First-principles data

## reaction Mo(Cp)* + H* → Mo* + CpH* on Mo(110)
harmonic transition-state theory on RPBE//rev-vdW-DF2 results
remark: an adsorbate's ring lies on the surface, and has nearly left its metal; the saddle is only one stage's, and another may be higher; the barrier may be far too high, as the path may not begin at the reactant's lowest pose; DFT didn't follow the whole path
log10(kf/s⁻¹) at 200 °C, per site at unit coverages: 2.8
log10(kf/s⁻¹) at 300 °C, per site at unit coverages: 4.5
log10(kf/s⁻¹) at 400 °C, per site at unit coverages: 5.7

## surface reaction CH2CHCH2(ads) + O(ads) → CH2CHCH(ads) + OH(ads) on Pt(111)
harmonic transition-state theory on r2SCAN+rVV10//rev-vdW-DF2 results
remark: the same calculation in rev-vdW-DF2 missed its lab check on barriers
log10(kf/s⁻¹) at 200 °C, per site at unit coverages: -2.8
log10(kf/s⁻¹) at 300 °C, per site at unit coverages: 0.1
log10(kf/s⁻¹) at 400 °C, per site at unit coverages: 2.1
lg(k_rev/s⁻¹) at 300 °C, site-normalised, unit coverages: 1.2

## reaction Ir(CH2CHCHCH2)(Cp)* + O* → Ir(cyclo[CCHCHCHCH])(CH2CHCHCH2)* + OH* on Ir(100)
harmonic transition-state theory on rev-vdW-DF2 results
remark: this method missed its lab check on barriers
log10(kf/s⁻¹) at 200 °C, per site at unit coverages: 12.0
log10(kf/s⁻¹) at 300 °C, per site at unit coverages: 12.0
log10(kf/s⁻¹) at 400 °C, per site at unit coverages: 12.1

## reaction cyclo[C(CH3)(NCH3)N(CH3)SiH2]* → cyclo[C(CH3)(NCH3)N(CH3)SiH]* + H* on Ni/Si-terminated NiSi(010) (axes b < a < c)
harmonic transition-state theory on optB88-vdW//rev-vdW-DF2 results
remark: the same calculation in rev-vdW-DF2 missed its lab check on barriers; a bond is so stretched that an adsorbate may be little more than its pieces; no saddle, as the path falls straight to the products
log10(kf/s⁻¹) at 200 °C: 13.0
log10(kf/s⁻¹) at 300 °C: 13.1
log10(kf/s⁻¹) at 400 °C: 13.1

## CF3CHO* → CF3CO* + H* on Rh(100)
harmonic transition-state theory on optB88-vdW//rev-vdW-DF2 results
remark: the same calculation in rev-vdW-DF2 missed its lab check on barriers
log10(kf/s⁻¹) at 200 °C: 12.4
log10(kf/s⁻¹) at 300 °C: 12.5
log10(kf/s⁻¹) at 400 °C: 12.6
lg(k_rev/s⁻¹) at 300 °C, site-normalised, unit coverages: 5.9
log₁₀ of the surface reaction probability per collision from the gas phase at 300 °C: 0.0

## the reaction SiH2I2* → SiHI2* + H* on Si-terminated C54-TiSi2(111) precovered with 8.8 Br per nm², 1.36 nm² cell
harmonic transition-state theory on optB88-vdW//rev-vdW-DF2 results
remark: the same calculation in rev-vdW-DF2 missed its lab check on clean surfaces' barriers; the surface itself rearranges; the layer rearranges into a lower form than its reference; the layer has a lower arrangement that the search missed; the barrier may be too high, as the path starts above the reactants' lowest state; counts from the reactant's rearranged layer; the top may be too high, as its layer is in a higher form than the reactant's; the search may have missed a lower arrangement of the layer; may include a further rebuilding of the surface; the layer is metastable
log10(kf/s⁻¹) at 200 °C: -9.3
log10(kf/s⁻¹) at 300 °C: -5.4
log10(kf/s⁻¹) at 400 °C: -2.7

## the reaction Co(iPr-amd)2* → Co(CH3CH(CH3)NC(CH2)NCH(CH3)CH3)(iPr-amd)* + H* on Si-terminated CoSi2(111) precovered with 2.0 N(CH3)2 per nm², 1.49 nm² cell, iPr-amd: N,N'-diisopropylacetamidinate
harmonic transition-state theory on r2SCAN+rVV10//rev-vdW-DF2 results
remark: the same calculation in rev-vdW-DF2 missed its lab check on clean surfaces' barriers; may be too fast, as any rise to the separated fragments isn't counted; may be bound too weakly, as this method favours another spin
log10(kf/s⁻¹) at 200 °C: 1.6
log10(kf/s⁻¹) at 300 °C: 3.3
log10(kf/s⁻¹) at 400 °C: 4.5
log10 of the reactive sticking coefficient at 300 °C, neglecting site blocking by the layer: -8.1

## Si3H8* → SiH3SiH2* + SiH3* on PF3-precovered (4.3 nm⁻²) Co/Si-terminated CoSi(100), periodic surface cell of 1.17 square nanometres
harmonic transition-state theory on rev-vdW-DF2 results
remark: this method missed its lab check on clean surfaces' barriers; only an estimate, as no saddle converged
log10(kf/s⁻¹) at 200 °C: -1.4
log10(kf/s⁻¹) at 300 °C: 1.1
log10(kf/s⁻¹) at 400 °C: 2.8
lg(k_rev/s⁻¹) at 300 °C, site-normalised, unit coverages: -2.7
log10 of the reactive sticking coefficient at 300 °C, neglecting site blocking by the layer: -6.8

## reaction Si3H8* → SiH3SiHSiH3* + H* on Si-terminated IrSi(011) (axes b < a < c) precovered with 4.4 PF3 per nm², periodic surface cell of 1.57 square nanometres
harmonic transition-state theory on r2SCAN+rVV10//rev-vdW-DF2 results
remark: the same calculation in rev-vdW-DF2 missed its lab check on clean surfaces' barriers
log10(kf/s⁻¹) at 200 °C: 0.3
log10(kf/s⁻¹) at 300 °C: 1.9
log10(kf/s⁻¹) at 400 °C: 3.1
log10 of the reactive sticking coefficient at 300 °C, neglecting site blocking by the layer: -11.4

## the reaction MoH2(cyclo[CCHCHCHCH])(Cp)* → MoH2(Cp)* + cyclo[CCHCHCHCH]* on Si-terminated hexagonal MoSi2(10-11)
harmonic transition-state theory on r2SCAN+rVV10//rev-vdW-DF2 results
remark: the same calculation in rev-vdW-DF2 missed its lab check on barriers
log10(kf/s⁻¹) at 200 °C: 9.9
log10(kf/s⁻¹) at 300 °C: 10.4
log10(kf/s⁻¹) at 400 °C: 10.8
lg(k_rev/s⁻¹) at 300 °C, site-normalised, unit coverages: 3.5

## reaction Ti(CH3)Cl3* → TiCl3* + CH3* on Al-terminated γ-TiAl(110) precovered with 8.8 Cl per nm², periodic surface cell of 1.37 square nanometres
harmonic transition-state theory on RPBE//rev-vdW-DF2 results
remark: the surface itself rearranges; the layer rearranges into a lower form than its reference; an adsorbed state may be short-lived; the layer has a lower arrangement that the search missed; counts from the reactant's rearranged layer; the top may be too high, as its layer is in a higher form than the reactant's; the search may have missed a lower arrangement of the layer; may include a further rebuilding of the surface; the layer is metastable; no saddle, and the path may rise further; may be too fast, as any rise to the separated fragments isn't counted; the reactant is unbound in this method, so this means little
log10(kf/s⁻¹) at 200 °C: -26.2
log10(kf/s⁻¹) at 300 °C: -19.9
log10(kf/s⁻¹) at 400 °C: -15.6

## elementary step CHNH2* → NH2* + CH* on the Al-terminated D0₂₃-ZrAl3(110) slab
harmonic transition-state theory on RPBE//rev-vdW-DF2 results
log10(kf/s⁻¹) at 200 °C: 6.8
log10(kf/s⁻¹) at 300 °C: 8.0
log10(kf/s⁻¹) at 400 °C: 8.9
lg(k_rev/s⁻¹) at 300 °C, site-normalised, unit coverages: -7.5

## reaction AlH(CH3)2* → AlH(CH3)* + CH3* on Al/Ni-terminated NiAl(110) precovered with 3.0 (EtCp) per nm², periodic surface cell of 1.64 square nanometres
harmonic transition-state theory on r2SCAN+rVV10//rev-vdW-DF2 results
remark: the same calculation in rev-vdW-DF2 missed its lab check on clean surfaces' barriers; the saddle has no imaginary mode on a rigid slab
log10(kf/s⁻¹) at 200 °C: 7.7
log10(kf/s⁻¹) at 300 °C: 8.6
log10(kf/s⁻¹) at 400 °C: 9.2

## CH2C(ads) → CH2(ads) + C(ads) on the mixed Al/Cu-terminated θ-CuAl2(101) surface
harmonic transition-state theory on optB88-vdW//rev-vdW-DF2 results
remark: the same calculation in rev-vdW-DF2 missed its lab check on barriers; the surface itself rearranges
log10(kf/s⁻¹) at 200 °C: -3.2
log10(kf/s⁻¹) at 300 °C: -0.3
log10(kf/s⁻¹) at 400 °C: 1.7
lg(k_rev/s⁻¹) at 300 °C, site-normalised, unit coverages: 2.9

## reaction AlH2(EtCp)* → AlH(EtCp)* + H* on Al/Ru-terminated RuAl(110)
harmonic transition-state theory on RPBE//rev-vdW-DF2 results
remark: an adsorbate's ring lies on the surface, and has nearly left its metal
log10(kf/s⁻¹) at 200 °C: 12.2
log10(kf/s⁻¹) at 300 °C: 12.4
log10(kf/s⁻¹) at 400 °C: 12.5

## Cl loss from Al(CH3)2Cl* to give Al(CH3)2* and Cl* on the Al-terminated (110) facet of Al3Ta already carrying 8.6 C adatoms per nm², periodic surface cell of 1.4 square nanometres
harmonic transition-state theory on rev-vdW-DF2 results
remark: this method missed its lab check on clean surfaces' barriers; the surface itself rearranges; an adsorbed state may be short-lived; it may split as it lands; the layer has a lower arrangement that the search missed; may include a further rebuilding of the surface; further bonds break past the saddle
log10(kf/s⁻¹) at 200 °C: 8.3
log10(kf/s⁻¹) at 300 °C: 9.1
log10(kf/s⁻¹) at 400 °C: 9.7